{"formula": "an extra Ir atom in porous organosilicate glass (SiCOH) with two methyl groups to three Si", "case": "charge -1, Fermi level at mid-gap, mean over cells' lowest sites", "xc": "r²SCAN+rVV10 on r²SCAN geometries", "remark": "not checked against measurements; the glass is a bond-switching model", "solution energy with respect to elemental bulk Ir [eV]": 5.18, "solution energy relative to a free Ir atom [eV]": -2.39}
{"formula": "a free-standing (100) film of 6 cation layers cut from β (C2/m) Ga2O3", "case": "indexed on a 12.2 × 3.0 × 5.8 Å cell, 2×1 cell, bare, doped with 1 Sn for Ga and 1 N for O per 35 Å² cell, dopants in the second cation layer", "xc": "one-shot HSE06 on r²SCAN+rVV10 orbitals and geometries", "remark": "not checked against measurements; the k-mesh can miss a band edge", "ionisation energy I for the face near the dopant sites [eV]": 7.75, "E_vac − E_VBM at the far surface [eV]": 7.97, "EA (surface nearest the dopants) [eV]": 4.07, "electron affinity χ on the far side of the film [eV]": 4.29, "theoretical E_gap (counting any surface states) [eV]": 3.68}
{"formula": "zircon-type hafnium orthosilicate", "case": "point defect La_Hf, charge 0, spin 1/2, about C1 symmetry, nucleus: O with 1 Si at 1.59 Å, 1 Hf at 2.11 Å and 1 La at 2.45 Å, 2.41 Å from the atom with the most spin", "xc": "PBEsol on HSE06 geometries", "remark": "the defect's images may have set the spin's place", "isotropic ¹⁷O HFCC [MHz]": -2.84, "¹⁷O dipolar hyperfine coupling T (A∥ = a_iso + 2T) [MHz]": -18.0, "¹⁷O quadrupolar coupling constant CQ [MHz]": 3.49, "atomic spin population (Voronoi partitioning) [electrons]": 0.108}
{"formula": "amorphous In-Ga-Zn oxide (In:Ga:Zn = 1:4:1)", "case": "O atom (bonded to 2 In and 1 Ga; 3.32 Å from the defect) at interstitial H (charge -1; as a hydroxyl; nearest metals Ga at 2.4 Å, Ga at 2.6 Å, Zn at 2.7 Å, Ga at 2.8 Å and In at 3.0 Å)", "xc": "LAK on r²SCAN geometries", "remark": "such values missed their lab check; a learned potential made the glass; it may ionize in a larger cell; metals trap two of the electrons, and in HSE06 such forms are almost never as stable as charge +1", "nuclear quadrupole coupling constant C_Q of ¹⁷O [MHz]": 4.88}
{"formula": "SiO2 on (001) silicon", "case": "O atom (bonded to 2 Si at 1.61 to 1.62 Å with an angle of 138°; 3.8 Å from the defect's centre; 0.3 Å into the Si from the interface) at C on Si's site with added H (charge 0; spin moment 1 μB; 3.7 Å into the Si from the interface) in a stack", "xc": "r²SCAN ΔSCF on HSE06 geometries", "remark": "atoms' shifts narrowly missed their lab check; one small model of the interface; the mean of any spin-split line; includes this model's interface dipole", "O 1s core-level shift with respect to the mean binding energy in the interior of a-SiO2 without the defect [eV]": -1.03}
{"formula": "amorphous InGaZnO4 network", "case": "reaction Zn-O + NH3 → Zn-NH2 + H-O of one molecule with one Zn-O bond, at one 1.97 Å bond picked as typical, with the attacked Zn bonded to 5 O, and the leaving O to 1 Zn and 3 In at angles of 92°, 115° and 139° to the bond", "xc": "PBE0-D3(BJ) on r²SCAN+rVV10 geometries", "remark": "not checked against measurements; a learned potential made the glass; other bonds change too; the search is unsure in glasses with a metal", "insertion energy of the intact molecule from the gas phase to a site beside the bond in the empty glass [eV]": -0.11}
{"formula": "hafnium zirconate", "sg": "Pc, No. 7", "case": "Sr_Hf–Ta_Hf, polar orthorhombic phase, Hf and Zr in alternate (001) planes, charge 0, spin 1/2, about C1 symmetry, nucleus: Hf with 7 O at 2.03 to 2.26 Å, 2.08 Å from the atom with the most spin", "xc": "PBEsol on HSE06 geometries", "remark": "this charge is never the stable one", "atomic spin population (Voronoi partitioning) [electrons]": -0.009}
{"formula": "luzonite-type AlGa3As4", "case": "point defect Ru_Al, an ordered alloy", "xc": "DD-RSH-CAM", "upper limit of the stable charge-state range [e]": 1, "lowest stable charge state [e]": -2}
{"formula": "freestanding (101)-oriented tetragonal Hf0.5Zr0.5O2 (P42/nmc) thin film with a thickness of 6 cation layers", "case": "indexed on a 3.6 × 3.6 × 5.2 Å cell, Hf and Zr in alternate planes, with 2 H2O taken up on each face, doped with 2 Gd for Hf and 1 O vacancy per 45 Å² cell, dopants in the second cation layer at the face with the higher vacuum level before doping", "xc": "one-shot HSE06 on r²SCAN+rVV10 orbitals and geometries", "remark": "not checked against measurements; includes a lasting rearrangement of the host; includes a move of the O vacancy to the surface", "solution energy relative to bixbyite Gd2O3 and monoclinic HfO2 [eV per Gd]": -0.432}
{"formula": "diamond (carbon)", "case": "Ge_C–Mg_C, net spin 0 μB at charge 0 and 1 μB at charge -1", "xc": "HSE06", "remark": "it has rearranged away from the named sites; such values missed their lab check", "lattice relaxation energy in charge state 0, starting from the relaxed structure of charge state -1 [eV]": 1.52, "Huang–Rhys factor in charge state 0, starting from the geometry of charge state -1": 20, "effective mode energy in charge state 0, one-dimensional 0/-1 configuration coordinate [meV]": 75, "lattice relaxation energy in charge state -1, starting from the relaxed structure of charge state 0 [eV]": 0.56, "Huang–Rhys factor in charge state -1, starting from the geometry of charge state 0": 8.4, "effective mode energy in charge state -1, one-dimensional 0/-1 configuration coordinate [meV]": 66}
{"formula": "Mo(110)/amorphous SiO2/Mo(110) with an excess of 1.8 O atoms nm⁻²", "case": "O atom (bonded to 1 B at 1.39 Å, 1 Si at 1.64 Å and 1 Mo at 2.38 Å; bonded to the added B; 2.3 Å into the amorphous SiO2 from the electrode's outer plane) at interstitial B (1.7 Å into the amorphous SiO2 from the electrode's outer plane) in a stack", "xc": "LAK ΔSCF on r²SCAN geometries", "remark": "atoms' shifts narrowly missed their lab check; one small model of the interface; the stack has a lower, rebuilt form; includes a wider rearrangement of the stack; the oxide's binding energies are probably too high", "O 1s core-electron binding energy (CEBE) from the Fermi level, with one-line calibration to experiment [eV]": 532.48}
{"formula": "reaction Ru(acac)3* → Ru(CH3C(O)CHC(CH2)O)(acac)2* + H* on Al/Ru-terminated RuAl(110)", "case": "acac: acetylacetonate", "xc": "optB88-vdW//rev-vdW-DF2", "remark": "the same calculation in rev-vdW-DF2 missed its lab check; the barrier may be far too high, as the path may not begin at the reactant's lowest pose", "activation energy (Ea) relative to the adsorbed reactant state [eV]": 0.45, "transition-state energy referenced to the vapor-phase reactant [eV]": -3.56}
{"formula": "an O vacancy near the interface of amorphous La2O3 on amorphous HfO2", "case": "2.2 Å into the amorphous HfO2 from interface 2, at a site bonded to 4 Hf", "xc": "HISS", "remark": "one site in one model; shallow levels aren't counted; the defect moves or rebonds away from this site; a lower structure may be missing", "thermodynamically stable charge state with EF at the valence band maximum of amorphous La2O3 [e]": 2, "q(EF = E_CBM), a-La2O3 [e]": -2}
{"formula": "otherwise Cl-passivated Ge(001)-2×1 surface", "case": "reaction Br* + H* → HBr(g) (recombinative desorption) at the two atoms of one dimer (Ge-Br and Ge-H), 2.56 nm² cell", "xc": "transition-state theory on r²SCAN+rVV10", "remark": "this method missed its lab check on barriers; the products lie above the transition state", "log10 of the rate constant in s⁻¹ at 300 °C": -0.7, "log10 of the rate constant in s⁻¹ at 400 °C": 1.4, "log10 of the rate constant in s⁻¹ at 500 °C": 2.9}
{"formula": "cubic AlIr", "sg": "Pm-3m, No. 221", "case": "Mo_Al at the (110) APB, with a shift of 1/2[1-11], after sliding sideways from the ideal structure", "xc": "r2SCAN", "Bader charge on Mo at the site closest to the fault plane [e]": 1.06, "distance between molybdenum and its closest atom, for Mo on the site nearest the fault plane [Å]": 2.519, "Bader charge of Mo far from the fault [e]": 0.92, "dNN(Mo) far from the fault [Å]": 2.642, "relaxation volume Ω_rel in the bulk-like region distant from the fault [Å³]": 6.1}
{"formula": "α-cristobalite SiO2(101) with 4.9 single silanols per nm²", "case": "reaction O-Si(SiCl3)Cl(OH)* + H2O → O-Si(SiCl3)(OH)2* + HCl (co-reactant's ligand exchange; following O-H* + Si2Cl6 → O-Si(SiCl3)Cl2* + HCl and then O-Si(SiCl3)Cl2* + H2O → O-Si(SiCl3)Cl(OH)* + HCl; the grafted Si is bonded to one O of the surface; SiCl3 = trichlorosilyl), 1.63 nm² cell", "xc": "r²SCAN+rVV10", "remark": "charges from the smooth valence density", "AIM charge of the reacting Si atom in the transition structure [e]": 2.50, "AIM charge of the reacting Cl atom in the transition structure [e]": -0.72}
{"formula": "clean (100)-oriented TiN surface", "case": "surface Ti atom (bonded to H and 5 N; 0.1 Å below the adsorbate-free surface's top heavy atom) beside intact adsorbed AlHMe2, coverage 0.86 per nm²", "xc": "PBEsol ΔSCF on r²SCAN+rVV10 geometries", "remark": "its lab check passed, but had no case like this; its calibration, in a metal, may not carry over", "Ti 2p3/2 core-level binding energy (CLBE, Fermi-level reference, aligned to one measured peak) [eV]": 454.73}
{"formula": "amorphous 3:1:1 indium-gallium-zinc oxide", "case": "In atom (neighbours O at 2.13, 2.14, 2.17 and 2.38 Å; nearest metal Zn at 3.06 Å; 2.32 Å from the defect) with the most spin in its sphere at an O vacancy holding one H (charge 0; as H on metal; the missing O was bonded to 2 In and 2 Zn; nearest metals Zn at 1.9 Å, In at 2.3 Å, In at 2.3 Å, Zn at 2.5 Å and Zn at 3.1 Å)", "xc": "HSE06 on r²SCAN geometries", "remark": "not checked against measurements; a learned potential made the glass; it may ionize in a larger cell; this method's Ga and In couplings were 30 to 70% too small in two measured radicals; the isotropic part lacks core polarization; this form is never the stable one in HSE06", "¹¹⁵In hyperfine tensor average (Axx + Ayy + Azz)/3 [MHz]": 4995, "principal value of A(¹¹⁵In) with the smallest magnitude [MHz]": 4911, "¹¹⁵In A-tensor principal value (middle by absolute value) [MHz]": 4914, "¹¹⁵In hyperfine interaction along the principal axis of strongest coupling [MHz]": 5158}
{"formula": "cubic molybdenum", "sg": "Im-3m, No. 229", "case": "P substituting for Mo at a ⟨100⟩ edge dislocation, Burgers vector ⟨100⟩, line along ⟨011⟩, glide plane (011), one defect per 8.9 Å of line", "xc": "PBEsol", "P nearest-neighbour distance at the dislocation core [Å]": 2.43, "Löwdin charge on P at the dislocation core [e]": -0.10, "distance r from the core center, most stable site [Å]": 1.7, "percentage excess in Voronoi volume at its preferred site in the pristine core [%]": -6.2}
{"formula": "amorphous 5:1:3 indium-gallium-zinc oxide", "case": "Ga atom (bonded to 4 O; 3.53 Å from the defect) at interstitial H (charge +1; as a hydroxyl; nearest metals Zn at 2.6 Å, In at 2.6 Å, In at 2.7 Å, In at 2.7 Å and In at 2.8 Å)", "xc": "LAK on r²SCAN geometries", "remark": "such values missed their lab check; a learned potential made the glass", "C_Q(⁷¹Ga) [MHz]": 7.3}
{"formula": "TaN", "sg": "Fm-3m", "case": "free-standing 1.1 nm thick (100) film, 5 atomic layers, 300 K, current along [011]", "xc": "PBEsol on rescaled r²SCAN geometries", "remark": "not checked against measurements", "ballistic-limit G/W (chemical potential shift Δμ = -0.2 eV) [G₀/nm]": 16.2, "ballistic-limit G/W (chemical potential shift Δμ = -0.1 eV) [G₀/nm]": 16.3, "ballistic-limit G/W (chemical potential shift Δμ = +0.1 eV) [G₀/nm]": 16.8, "ballistic-limit G/W (chemical potential shift Δμ = +0.2 eV) [G₀/nm]": 16.5}
{"formula": "2H-molybdenum(IV) selenide", "sg": "P63/mmc, No. 194", "case": "point defect Ir_Mo", "xc": "HSE06", "remark": "a further charge may be stable", "upper limit of the stable charge-state range [e]": 1}
{"formula": "gallium(III) arsenide", "sg": "F-43m, No. 216", "case": "ordered alloy with B substituting for 1 of 8 Ga atoms, neutral Ga7BAs8 cell of symmetry F-43m, in tension along [111], other stresses relaxed", "xc": "RPBE", "remark": "not checked against measurements; the structure may change to another form before the highest stress; the functionals may not fail in the same way; earlier instabilities weren't tested; the guest probably rearranges at a first, lower peak", "ideal tensile strength (a later, higher peak of the true stress) [GPa]": 7.97}
{"formula": "reaction AlH(Cp)* → AlH* + (Cp)* on Al-terminated Ni2Al3(10-11)", "xc": "rev-vdW-DF2", "remark": "this method puts whole depositions too far uphill", "reaction energy at infinite separation of the adsorbed species [eV]": -0.61}